Simulation summary

bare Ge(100), with buckled dimers (p(2×2)), surface Ge atom (bonded to H and 3 Ge; 0.4 Å below the adsorbate-free surface's top heavy atom) beside reacted GeH4 (split into GeH3 (on Ge) and H (on Ge)), coverage 0.78 per nm² by r2SCAN+rVV10 (remark: other products may be lower) -> Ge-H bond distance 1.55 angstrom, d<sub>min</sub>(Ge–Ge) 2.46 angstrom, Ge-Ge bond length (max) 2.59 angstrom
Si<sub>0.5</sub>Ge<sub>0.5</sub>(100)-(2×1):H with one H per dimer atom, surface Ge atom (bonded to H and 2 Ge, and to Ga of the adsorbate; 0.2 Å above the adsorbate-free surface's top heavy atom) beside reacted GaMe3 (split into C2H6Ga (on Ge) and CH3 (on Si)), adsorbate coverage of 0.82 per nm² by r2SCAN+rVV10 (remark: one random arrangement of the alloy; other products may be lower) -> Ge-H bond distance 1.55 angstrom, d<sub>min</sub>(Ge–Ge) 2.44 angstrom, Ge-Ge bond length (max) 2.46 angstrom, length of the Ge-Ga bond to the adsorbed species 2.44 angstrom
CoSi<sub>2</sub>(111) without adsorbates, its outer trilayer consisting of one Co plane between two Si planes, Ge atom (in GeH2; bonded to 2 H, and to Co and Si of the surface) of reacted GeH4 (split into GeH2 (on Co and Si) and 2 × H (on Si)), adsorbate coverage of 0.91 per nm² by r2SCAN+rVV10 (remark: other products may be lower) -> Ge-H bond distance 1.53 angstrom, interatomic distance of the Ge-Co bond (adsorbate to substrate) 2.29 angstrom, interatomic distance of the Ge-Si bond (adsorbate to substrate) 2.53 angstrom, height above the topmost non-hydrogen atom of the adsorbate-free surface 1.7 angstrom